{"formula": "Ni3GeSi", "sg": "Cmcm", "case": "+4.5% shear strain between [001] and [100]", "xc": "DFT-PBEsol", "electronic DOS in a window of about ±0.2 eV centered on the Fermi energy [states/eV per atom]": 0.403, "E(ε) − E(0) [meV/atom]": 8.446, "shear stress τ [GPa]": 4.950}
{"formula": "cubic SnNiCuAu", "sg": "F-43m, cubic", "xc": "AM05", "electronic DOS in a window of about ±0.2 eV centered on the Fermi energy [states/eV per atom]": 0.460, "Fermi-surface average of vF [10⁵ m/s]": 7.164}
{"formula": "monoclinic ordered PtSi0.25Ge0.75", "sg": "Pm, monoclinic", "xc": "PW91", "electronic DOS in a window of about ±0.2 eV centered on the Fermi energy [states/eV per atom]": 0.243}
{"formula": "RuPt", "sg": "P-6m2", "case": "-3% biaxial strain in the (11-20) plane", "xc": "DFT (LDA)", "electronic DOS in a window of about ±0.2 eV centered on the Fermi energy [states/eV per atom]": 1.269, "Fermi-surface average of vF [10⁵ m/s]": 3.743}
{"formula": "rhombohedral SnCu2Ag", "sg": "R3m, rhombohedral", "xc": "DFT-PBE", "electronic DOS in a window of about ±0.2 eV centered on the Fermi energy [states/eV per atom]": 0.219}
{"formula": "Nb2W2Mo", "sg": "C2/m", "case": "-3% biaxial strain in the (001) plane", "xc": "DFT-PBEsol", "electronic DOS in a window of about ±0.2 eV centered on the Fermi energy [states/eV per atom]": 0.486, "E(ε) − E(0) [meV/atom]": 31.91, "mean biaxial stress (tension positive) [GPa]": -10.95}
{"formula": "rhombohedral AuSbAsCl", "sg": "R3m, rhombohedral", "xc": "DFT-PBEsol", "electronic DOS in a window of about ±0.2 eV centered on the Fermi energy [states/eV per atom]": 0.657, "Fermi-surface average of vF [10⁵ m/s]": 4.905}
{"formula": "Ga4SeTe5", "sg": "Cm", "case": "at 4 GPa", "xc": "r²SCAN+D3(BJ)", "electronic DOS in a window of about ±0.2 eV centered on the Fermi energy [states/eV per atom]": 0.222}